Calculated properties

[DFT-PBE] Pt₂YLa₂ (space group P4/mbm): net magnetization = 0.0 Bohr magnetons per atom
[r2SCAN+rVV10] Ga₂TlNaS₄ (space group P4/mcc): net magnetization = 0.0 Bohr magnetons per atom
[DFT-PBE] AlGdO₃ (space group Imma): net magnetization = 0.0 Bohr magnetons per atom
[DFT-PBE] Al3CrO6 (space group R3): net magnetization = 0.0 Bohr magnetons per atom
[DFT-r2SCAN] PtCe₂Si₃ (space group P6/mmm) (remark: the magnetic order is undecided): net magnetization = 0.3 Bohr magnetons per atom
[DFT-r2SCAN] Zr2WNiSi2 (space group P-62m): net magnetization = 0.0 Bohr magnetons per atom
[HSEsol] BiCuCs₂ (space group Cmcm): net magnetization = 0.0 Bohr magnetons per atom
[r2SCAN+rVV10] BeP₂O₆ (space group Fdd2): net magnetization = 0.0 Bohr magnetons per atom
[DFT-r2SCAN] Co2IrPt2 (space group P41212): net magnetization = 1.1 Bohr magnetons per atom
[r2SCAN+U+rVV10] MnGaO3 (space group C2/m): net magnetization = 0.0 Bohr magnetons per atom
[DFT-PBE] SnIrHf (space group F-43m): net magnetization = 0.0 Bohr magnetons per atom
[r2SCAN+rVV10] NaBC (space group P6₃/mmc): net magnetization = 0.0 Bohr magnetons per atom
[rev-vdW-DF2] Tl₃SbO₃ (space group P31m): net magnetization = 0.0 Bohr magnetons per atom
[DFT-r2SCAN] SnTaCs₃As₄ (space group C222): net magnetization = 0.0 Bohr magnetons per atom
[DFT-r2SCAN] Hf2TiB6 (space group P63/mmc): net magnetization = 0.0 Bohr magnetons per atom
[r2SCAN+rVV10] K2SiAs2 (space group Ibam): net magnetization = 0.0 Bohr magnetons per atom
[DFT-r2SCAN] AlNaC (space group P4/nmm): net magnetization = 0.0 Bohr magnetons per atom
[DFT-r2SCAN] NiScH₄ (space group P4/mmm): net magnetization = 0.0 Bohr magnetons per atom
[DFT-r2SCAN] In₄Pt₂Y₃La₂ (space group Pbam): net magnetization = 0.0 Bohr magnetons per atom
[DFT-r2SCAN] MoVMg₂O₆ (space group R3): net magnetization = 0.0 Bohr magnetons per atom
[r2SCAN+rVV10] ilmenite-type MnNaCl₃: net magnetization = 0.0 Bohr magnetons per atom
[r2SCAN+rVV10] Ba₃Zr₂O₉ (space group Cmce): net magnetization = 0.0 Bohr magnetons per atom
[DFT-PBE] Pt₃ErSi (space group P4mm) (remark: 4f moments left out): net magnetization = 0.0 Bohr magnetons per atom
[DFT-r2SCAN] RhFe₃N₄ (space group I-42m): net magnetization = 0.0 Bohr magnetons per atom